Simulation summary

sodium strontium silver antimonide (Na2SrAg2Sb2) (R-3m) / r²SCAN with spin–orbit coupling / spin splitting of the valence band: 0.00 meV / k-linear spin-splitting coefficient of the valence band: 0.00 eV Å / SOC-induced conduction-band spin splitting: 0.00 meV / linear spin-splitting coefficient of the conduction band: 0.00 eV Å
Fe2Rh3Al (Cmmm) / r2SCAN / logarithmic volume derivative of the magnetic moment: 0.35 / bulk modulus (K): 212 GPa
La-Co compound La2Co (R-3m) / r2SCAN / total magnetic moment per atom: 0.00 μB per atom
CaNiVO(PO4)2 (Pnma) / r²SCAN+U / shear elastic modulus: 50.7 GPa / Young's modulus: 129 GPa / Poisson's ratio: 0.27 / ρ_calc: 3.56 g/cm3 / bulk modulus (K): 85.9 GPa / universal anisotropy index (5G_V/GR + KV/KR − 6): 0.84
francium thallium molybdenum fluoride (Fr2TlMo3F12) (R-3m) / r²SCAN+U shifted to the HSE06 gap / real part of the refractive index at 589 nm with the electric field perpendicular to c: 1.65 / refractive index nc at 589 nm: 1.69
quadruple perovskite HoCu3Fe4O12 / r²SCAN+U / shear elastic modulus: 102 GPa / Young's modulus: 264 GPa / Poisson's ratio: 0.29 / ρ_calc: 6.43 g/cm3 / bulk modulus (K): 212 GPa / universal anisotropy index (5G_V/GR + KV/KR − 6): 0.00
lanthanum palladium phosphide (LaPdP) (I41md) / r2SCAN / ε′(633 nm): 8.8 / imaginary part of the relative permittivity at 633 nm: 14
Li4Yb(BO3)2 (Pnnm) / r2SCAN / ε′(633 nm): 3.0 / imaginary part of the relative permittivity at 633 nm: 1.1